bixbyite In$_2$O$_3$ (#206), O$_{i}$, charge +1, spin 1/2, about C1 symmetry, nucleus: O with 1 O at 1.32 Å and 2 In at 2.20 to 2.27 Å, 1.32 Å from the atom with the most spin by PBEsol on HSE06 geometries -> a$_{iso}$(¹⁷O) -15.3 MHz, ¹⁷O anisotropic HFCC A$_{aniso}$ (A∥ = A$_{iso}$ + 2A_aniso) -60.9 MHz, ¹⁷O C$_Q$ -13.8 MHz, spin density integrated over the atom's Voronoi cell 0.356 electrons
quartz (SiO$_2$) (#154), Ir$_{Si}$, charge 0, spin 3/2, about C1 symmetry, nucleus: O with 1 Si at 1.61 Å and 1 Ir at 1.84 Å, 1.84 Å from the atom with the most spin by DD-PBE0 on HSE06 geometries -> a$_{iso}$(¹⁷O) -10.9 MHz, ¹⁷O anisotropic HFCC A$_{aniso}$ (A∥ = A$_{iso}$ + 2A_aniso) 7.00 MHz, ¹⁷O C$_Q$ -5.32 MHz, spin density integrated over the atom's Voronoi cell 0.246 electrons
baddeleyite-type HfO$_2$, Sn$_{Hf}$–H$_{i}$ center, charge 0, spin 1/2, about C1 symmetry, nucleus: O with 3 Hf at 2.11 to 2.25 Å and 1 Sn at 2.18 Å, 2.18 Å from the atom with the most spin by HSE06 (remark: this charge is never the stable one) -> a$_{iso}$(¹⁷O) -50.6 MHz, ¹⁷O anisotropic HFCC A$_{aniso}$ (A∥ = A$_{iso}$ + 2A_aniso) -6.10 MHz, ¹⁷O C$_Q$ -1.92 MHz, asymmetry parameter of the electric-field-gradient (EFG) tensor 0.22, spin density integrated over the atom's Voronoi cell 0.047 electrons, l = 0 projected spin population in the atom's PAW sphere 0.006 electrons
sapphire (Al$_2$O$_3$), Si$_{Al}$, charge 0, spin 1/2, about C3 symmetry, nucleus: O with 1 Si at 1.73 Å and 3 Al at 1.88 to 2.10 Å, 1.73 Å from the atom with the most spin, mean of 3 alike by HSE06 (remark: this charge is never the stable one) -> a$_{iso}$(¹⁷O) -94.0 MHz, ¹⁷O anisotropic HFCC A$_{aniso}$ (A∥ = A$_{iso}$ + 2A_aniso) -7.58 MHz, spin density integrated over the atom's Voronoi cell 0.050 electrons, l = 0 projected spin population in the atom's PAW sphere 0.010 electrons, integrated p spin density inside the atomic PAW sphere 0.031 electrons
hafnium zirconium oxide (HfZrO$_4$) (#7), La$_{Hf}$, polar orthorhombic phase, Hf and Zr in alternate (001) planes, charge +2, spin 3/2, about C1 symmetry, nucleus: O with 2 Hf at 2.14 to 2.19 Å, 1 O at 2.29 Å and 1 Zr at 2.31 Å, with the most spin by HSE06 (remark: a lower, rearranged state exists; the defect's images may have set the spin's place) -> a$_{iso}$(¹⁷O) -19.7 MHz, ¹⁷O anisotropic HFCC A$_{aniso}$ (A∥ = A$_{iso}$ + 2A_aniso) -31.9 MHz, ¹⁷O C$_Q$ -9.38 MHz, asymmetry parameter of the electric-field-gradient (EFG) tensor 0.03, spin density integrated over the atom's Voronoi cell 0.621 electrons, l = 0 projected spin population in the atom's PAW sphere 0.012 electrons
indium gallium zinc oxide (InGaZnO$_4$) (#10), N$_{O}$–V$_{Zn}$ center, Ga and Zn ordered in rows, charge -2, spin 1/2, on the O site with 2 Ga and 2 Zn at a mean 2.03 Å, about Cs symmetry, nucleus: O with 2 Ga at 1.81 to 1.97 Å and 1 Zn at 1.91 Å, 2.84 Å from the atom with the most spin, mean of 2 alike by r2SCAN on HSE06 geometries (remark: in a test radical the isotropic part was over 25% off the all-electron value) -> a$_{iso}$(¹⁷O) -11.3 MHz, ¹⁷O anisotropic HFCC A$_{aniso}$ (A∥ = A$_{iso}$ + 2A_aniso) -4.05 MHz
monoclinic ZrO2 (P21/c), vacancy of Zr, charge -3, spin 1/2, about C1 symmetry, nucleus: O with 2 Zr at 1.92 to 1.96 Å, 2.86 Å from the atom with the most spin by HSE06 (remark: this charge is never the stable one) -> a$_{iso}$(¹⁷O) -3.99 MHz, ¹⁷O anisotropic HFCC A$_{aniso}$ (A∥ = A$_{iso}$ + 2A_aniso) -2.50 MHz, ¹⁷O C$_Q$ 1.37 MHz, asymmetry parameter of the electric-field-gradient (EFG) tensor 0.30, spin density integrated over the atom's Voronoi cell 0.011 electrons, l = 0 projected spin population in the atom's PAW sphere 0.001 electrons
beta-Ga2O3 (C2/m), N on O's site next to a vacancy of O, charge 0, spin 1/2, on the O site with 3 Ga at a mean 1.91 Å and the O site with 4 Ga at a mean 2.01 Å, about Cs symmetry, nucleus: O with 3 Ga at 1.83 to 1.94 Å, 4.3 Å from the atom with the most spin by DD-PBE0 on HSE06 geometries (remark: this charge is never the stable one) -> a$_{iso}$(¹⁷O) -8.51 MHz, ¹⁷O anisotropic HFCC A$_{aniso}$ (A∥ = A$_{iso}$ + 2A_aniso) -0.47 MHz, ¹⁷O C$_Q$ 5.25 MHz, spin density integrated over the atom's Voronoi cell 0.004 electrons